{"formula": "β-Ga2O3", "sg": "C2/m", "case": "Be on Ga's site next to F on O's site, charge +1, spin 1/2, on the Ga site with 4 O at a mean 1.84 Å and the O site with 3 Ga at a mean 1.91 Å, about C1 symmetry, nucleus: Ga with 4 O at 1.82 to 1.87 Å, 3.38 Å from the atom with the most spin", "xc": "PBEsol on HSE06 geometries", "CQ(⁶⁹Ga) [MHz]": 20.6, "spin-up minus spin-down electron count in the atom's Voronoi cell [electrons]": -0.001}